Calculated properties

Formula & System & Functional & Remark & Result \\
\hline
O-terminated TiN(111) (1 ML of O on the sites of the next N layer, with H on one third of the O atoms) & Xe atom (no bond to the surface) of reacted XeF2 (split into Xe (with no bond to the surface) and 2 × F (on Ti)), adsorbed at an areal density of 1.08/nm² & PBEsol ΔSCF on r2SCAN+rVV10 geometries & not checked against measurements; an idealized termination; other products may be lower; the hole is probably overscreened in this small cell & Xe 3d5/2 CLS relative to Xe coordinated to 2 F in an isolated XeF2 molecule, with the pre-adsorption surface work function added -4.61 eV \\
clean W(110) & Xe atom (bonded to W of the surface) of reacted XeF2 (split into Xe (on W) and 2 × F (on W)), adsorbed at an areal density of 0.88/nm² & r2SCAN ΔSCF on r2SCAN+rVV10 geometries & not checked against measurements; other products may be lower & Xe 3d5/2 CLS relative to Xe coordinated to 2 F in an isolated XeF2 molecule, with the pre-adsorption surface work function added -4.51 eV; initial-state component of the Xe 3d5/2 XPS chemical shift with respect to Xe coordinated by 2 F in gaseous XeF2, after addition of the adsorbate-free substrate's work function -2.31 eV; screening contribution to the Xe 3d5/2 binding energy shift with respect to Xe bound to 2 F in gaseous XeF2, with the work function of the adsorbate-free surface added -2.20 eV \\